bare Ru(0001), reaction Ti(NMe2)4 → C8H23N4Ti* + H* (by C-H scission; Ti(NMe2)4 = tetrakis(dimethylamido)titanium) at a full inhibitor layer of acetylacetone (enol) (bound by Hacac → C5H7O2* + ½ H2; 2.5 per nm²), less one molecule per cell,, 1.57 nm² cell | r2SCAN+rVV10 | transition-state Bader charge of the reacting Ru atom: 0.06 e | transition-state Bader charge of the reacting C atom: 0.35 e | transition-state Bader charge of the reacting H atom: -0.16 e